{"compound": "SiH2", "space_group": "Cmcm", "method": "r²SCAN with spin-orbit coupling", "r2SCAN spin splitting at the valence band maximum [meV]": 0.000, "r2SCAN Rashba coefficient α_R at the valence band maximum [eV Å]": 0.00, "r2SCAN spin splitting at the conduction band minimum [meV]": 0.000, "Rashba parameter at the conduction band minimum (r2SCAN) [eV Å]": 0.00, "valley splitting at the valence band maximum (r2SCAN) [meV]": 0.000}
{"compound": "MoTeSe", "space_group": "P-6m2", "method": "r²SCAN with spin-orbit coupling", "r2SCAN spin splitting at the valence band maximum [meV]": 197, "r2SCAN spin splitting at the conduction band minimum [meV]": 17, "valley splitting at the valence band maximum (r2SCAN) [meV]": 197}
{"compound": "RbAgTe", "space_group": "P4/nmm", "method": "r²SCAN with spin-orbit coupling", "r2SCAN spin splitting at the valence band maximum [meV]": 0.000, "r2SCAN Rashba coefficient α_R at the valence band maximum [eV Å]": 0.00, "r2SCAN spin splitting at the conduction band minimum [meV]": 0.000, "Rashba parameter at the conduction band minimum (r2SCAN) [eV Å]": 0.00, "valley splitting at the valence band maximum (r2SCAN) [meV]": 0.000}
{"compound": "AgCdGaTe3", "space_group": "Cm", "method": "r²SCAN with spin-orbit coupling", "r2SCAN spin splitting at the valence band maximum [meV]": 17, "r2SCAN Rashba coefficient α_R at the valence band maximum [eV Å]": 0.69, "r2SCAN share of the spin texture along one axis near the VBM [%]": 75, "r²SCAN-calculated overall uniaxial share of spin polarisation at the valence band edge [%]": 68, "r2SCAN spin splitting at the conduction band minimum [meV]": 9}
{"compound": "PtMgF6", "space_group": "R-3", "method": "r²SCAN with spin-orbit coupling", "r2SCAN spin splitting at the valence band maximum [meV]": 0.000, "r2SCAN Rashba coefficient α_R at the valence band maximum [eV Å]": 0.00, "r2SCAN spin splitting at the conduction band minimum [meV]": 0.000, "Rashba parameter at the conduction band minimum (r2SCAN) [eV Å]": 0.00, "valley splitting at the valence band maximum (r2SCAN) [meV]": 0.000}
{"compound": "In2TeSe2", "space_group": "I41md", "method": "r²SCAN with spin-orbit coupling", "r2SCAN spin splitting at the valence band maximum [meV]": 0.000, "r2SCAN Rashba coefficient α_R at the valence band maximum [eV Å]": 0.04, "r2SCAN spin splitting at the conduction band minimum [meV]": 5, "Rashba parameter at the conduction band minimum (r2SCAN) [eV Å]": 0.32, "r²SCAN single-axis weight of the spin polarisation at the bottom of the conduction band [%]": 50}
{"compound": "Cs3TlTe2O6", "space_group": "P3", "method": "r²SCAN with spin-orbit coupling", "r2SCAN spin splitting at the valence band maximum [meV]": 2, "r2SCAN Rashba coefficient α_R at the valence band maximum [eV Å]": 0.05, "r2SCAN spin splitting at the conduction band minimum [meV]": 122, "valley splitting at the valence band maximum (r2SCAN) [meV]": 0.000}
{"compound": "NbTaNa2O6", "space_group": "R3", "method": "r²SCAN with spin-orbit coupling", "r2SCAN spin splitting at the valence band maximum [meV]": 14, "r2SCAN spin splitting at the conduction band minimum [meV]": 6, "valley splitting at the valence band maximum (r2SCAN) [meV]": 0.000}
{"compound": "NaTl2GaF6", "space_group": "Fm-3m", "method": "r²SCAN with spin-orbit coupling", "r2SCAN spin splitting at the valence band maximum [meV]": 0.000, "r2SCAN Rashba coefficient α_R at the valence band maximum [eV Å]": 0.00, "r2SCAN spin splitting at the conduction band minimum [meV]": 0.000, "Rashba parameter at the conduction band minimum (r2SCAN) [eV Å]": 0.00, "valley splitting at the valence band maximum (r2SCAN) [meV]": 0.000}
{"compound": "Ge3Se2Br2", "space_group": "P21", "method": "r²SCAN with spin-orbit coupling", "r2SCAN spin splitting at the valence band maximum [meV]": 8, "r2SCAN Rashba coefficient α_R at the valence band maximum [eV Å]": 0.22, "r2SCAN share of the spin texture along one axis near the VBM [%]": 56, "r²SCAN-calculated overall uniaxial share of spin polarisation at the valence band edge [%]": 56, "r2SCAN spin splitting at the conduction band minimum [meV]": 3}
{"compound": "AlInBi2Se6", "space_group": "R3m", "method": "r²SCAN with spin-orbit coupling", "r2SCAN spin splitting at the valence band maximum [meV]": 137, "r2SCAN Rashba coefficient α_R at the valence band maximum [eV Å]": 1.14, "r2SCAN share of the spin texture along one axis near the VBM [%]": 50, "r²SCAN-calculated overall uniaxial share of spin polarisation at the valence band edge [%]": 50, "r2SCAN spin splitting at the conduction band minimum [meV]": 181}
{"compound": "Lu2O2IBr", "space_group": "P4/nmm", "method": "r²SCAN with spin-orbit coupling", "r2SCAN spin splitting at the valence band maximum [meV]": 0.000, "r2SCAN Rashba coefficient α_R at the valence band maximum [eV Å]": 0.00, "r2SCAN spin splitting at the conduction band minimum [meV]": 0.000, "Rashba parameter at the conduction band minimum (r2SCAN) [eV Å]": 0.00, "valley splitting at the valence band maximum (r2SCAN) [meV]": 0.000}